## GdAgSeS (P21)
r2SCAN results
largest spin moment within a sphere: 6.96 μB
best other order less best altermagnet: -1.3 meV per magnetic atom